Simulation summary

According to DFT-PBEsol, Br6CsGa [P1, #1] has a lowest zone-centre optic mode frequency (negative when imaginary) of 18.69 cm^-1.
According to DFT-PBEsol, LiGaSTe [Cc] has a lowest zone-centre optic mode frequency (negative when imaginary) of 59.95 cm^-1, a one-third of the trace of the high-frequency dielectric tensor of 6.597 and a n∞ (orientational average) of 2.568.
According to PET-OMat-S (machine-learned potential), HgPbSe3Zn [P3m1, #156] has a lowest zone-centre optic mode frequency (negative when imaginary) of 10.68 cm^-1.
At the MACE-MPA-0 (machine-learned potential) level, AlAsPTl [Cm, #8] shows a lowest zone-centre optic mode frequency (negative when imaginary) of 35.13 cm^-1.
According to SevenNet-l3i5 (machine-learned potential), MnO4Pd [P21/c, #14] has a lowest zone-centre optic mode frequency (negative when imaginary) of 100.0 cm^-1.
At the SevenNet-0 (machine-learned potential) level, K2O7PbSn2Sr [P3, #143] shows a lowest zone-centre optic mode frequency (negative when imaginary) of -78.15 cm^-1.
At the DFT-HSE06 level, CuInNi2Sn4 [P-3m1, #164] shows a lowest zone-centre optic mode frequency (negative when imaginary) of 56.43 cm^-1.
At the DFT-PBEsol level, O2Si [P21/c, #14] shows a lowest zone-centre optic mode frequency (negative when imaginary) of 15.19 cm^-1, a one-third of the trace of the high-frequency dielectric tensor of 2.128 and a n∞ (orientational average) of 1.459. Experiment gives O2Si (amorphous) an electronic permittivity of 2.098 (extrapolated from visible refractive index, refractive index dispersion). Experiment gives O2Si (quartz, P3121) a refractive index of 1.55 (visible range).
According to DFT-PBEsol, KO [P63/mmc] has a lowest zone-centre optic mode frequency (negative when imaginary) of 80.42 cm^-1, a one-third of the trace of the high-frequency dielectric tensor of 2.668, a n∞ (orientational average) of 1.633 and an optical birefringence (extraordinary minus ordinary) of 0.057.
At the PET-OMat-S (machine-learned potential) level, IrSc2Zn [Fm-3m, #225] shows a lowest zone-centre optic mode frequency (negative when imaginary) of 90.15 cm^-1.
At the r2SCAN+D3(BJ) level, C8H8Br4 [P21/c, #14] (at p = 1 GPa) shows a lowest zone-centre optic mode frequency (negative when imaginary) of 35.57 cm^-1.
At the GFN1-xTB (tight binding) level, hcp Ru (-0.8% equibiaxial strain in (0001)) shows a lowest zone-centre optic mode frequency (negative when imaginary) of 158.6 cm^-1.
According to HSE06+D3, XeF4 [I4/m] has a lowest zone-centre optic mode frequency (negative when imaginary) of 101.3 cm^-1.
According to PET-OMat-S (machine-learned potential), Al3Ni3Si [R-3m, #166] has a lowest zone-centre optic mode frequency (negative when imaginary) of 88.31 cm^-1.
According to PET-MAD-S 1.6 (machine-learned potential), Al2Ga2P3Sb [R3m, #160] has a lowest zone-centre optic mode frequency (negative when imaginary) of 50.56 cm^-1.
According to SevenNet-0 (machine-learned potential), CdCuHf [P-62m, #189] (remark: doubtful: it relaxed to a cell whose proportions differ from the given one's by over 8%) has a lowest zone-centre optic mode frequency (negative when imaginary) of 42.06 cm^-1.